GGA-PBE predicts that the (10-10) surface of LiCu2Sn (P63/mmc) (10.9 Å film) has a surface energy γ of 1.50 J/m^2.
GGA-PBE predicts that the (10-10) surface plane of ZnO (d_slab = 11.4 Å) has a surface energy γ of 0.86 J/m^2.
PET-OMAD-S (machine-learned potential) gives the (100) surface plane of LiCuBr₂ (Pmn2₁) (d_slab = 4.0 Å) a surface energy γ of 0.13 J/m^2.
MACE-MPA-0 (machine-learned potential) gives the (110) surface plane of CoNiAl₂ (P4/mmm) (d_slab = 6.1 Å) a surface energy γ of 1.78 J/m^2.
GGA-PBEsol predicts that the (11-20) surface plane of Mg₂PCl (P-6m2) (d_slab = 11.2 Å) has a surface energy γ of 0.33 J/m^2.
DFT-LDA predicts that the (11-20) surface of TiCrC2 (R-3m) (7.3 Å film) (remark: doubtful: it includes the strain energy of another functional's geometry) has a surface energy γ of 3.46 J/m^2.
CHGNet 0.3.0+D3(BJ) (machine-learned potential) gives the (0001) surface plane of SnO₂ (P3₂21) (d_slab = 8.5 Å) a surface energy γ of 0.96 J/m^2.
PET-OMat-S (machine-learned potential) predicts that the (11-20) surface of In2AlAs3 (P3m1) (8.4 Å film) has a surface energy γ of 0.48 J/m^2.
PBEsol+D3 predicts that the (010) surface of Sb4Se3Te3 (C2/m) (8.3 Å film) (remark: doubtful: it includes the strain energy of another functional's geometry) has a surface energy γ of 0.60 J/m^2.
LDA (VWN) predicts that the (110) surface plane of Sc₂InN₃ (I4/mmm) (d_slab = 4.5 Å) (remark: doubtful: it includes the strain energy of another functional's geometry) has a surface energy γ of 1.24 J/m^2.
r²SCAN predicts that the (001) surface of beta-TaNO (P21/c) (7.7 Å film) has a surface energy γ of 1.80 J/m^2.
PET-OMat-S (machine-learned potential) predicts that the (11-20) surface plane of FePtNi (P3m1) (d_slab = 4.0 Å) has a surface energy γ of 2.12 J/m^2.